VCl2F2 in I4/mmm, bands: r2scan
functional: constrained RPA (on r2SCAN's bands without spin)
U_cRPA (frontier d bands): 4.3 eV
J_H (cRPA, frontier d bands): 0.42 eV
frontier d-band interaction-to-bandwidth ratio U/W (cRPA): 2.74
ion-to-ion electron-transfer cost over the orbitals' spread due to hopping: 3.15

ZnRh2Gd in Fm-3m
functional: r²SCAN
modulus of elasticity in shear: 42 GPa

GaCuCe in P-62m
functional: GGA-PBE
calculated bandgap energy: 0.0 eV

Pt3CdO6 in Cmmm
functional: r²SCAN
D_calc: 11.23 g cm⁻³
energy relative to competing phases: -60 meV/atom
E_coh per atom: 4.35 eV/atom

GaLi3B2O6 in I-42d
functional: r²SCAN
net magnetic moment μ: 0.0 μB per atom

CrPdRbF6 in F-43m
functional: r2SCAN+U
formation energy from the elements: -2.5 eV/atom

Ge2Te3 in Fdd2
functional: r2SCAN+rVV10
formation energy from the elements: 0.0 eV/atom

Cs3Co2F10 in Pm
functional: r2SCAN+U
mean atomic volume: 23 Å³/atom